First-principles data

PBEsol run on orthorhombic BaCa2O3 in Immm, No. 71 finished: transverse speed of sound in a polycrystal = 2.925 km/s, elastic Debye temperature = 382.4 K